{"compound": "pristine cobalt (0001) substrate", "system": "surface Co atom (bonded to 9 Co, and to N of the adsorbate; 0.1 Å above the adsorbate-free surface's top heavy atom) beside intact adsorbed aniline, coverage 1.19 per nm²", "method": "RPBE ΔSCF on r²SCAN+rVV10 geometries", "remark": "its lab check passed, but had no case like this; about the mean of a spin-split line", "Co 2p3/2 CLS relative to the substrate component [eV]": -0.15}
{"compound": "CoSi2(111) without adsorbates, its outer trilayer consisting of one Co plane between two Si planes", "system": "surface Co atom (bonded to 7 Si, and to Si of the adsorbate; 0.5 Å below the adsorbate-free surface's top heavy atom; one of 2 alike) beside reacted Si2H6 (split into SiH3 (on Co) and SiH3 (on Co and Si)), coverage 0.91 per nm²", "method": "r²SCAN ΔSCF on r²SCAN+rVV10 geometries", "remark": "its lab check passed, but had no case like this; other products may be lower", "Co 2p3/2 CLS relative to the substrate component [eV]": 0.01, "Co 2p3/2 initial-state shift vs. the substrate line [eV]": 0.11, "final-state contribution to the Co 2p3/2 core-level shift relative to the substrate peak [eV]": -0.10}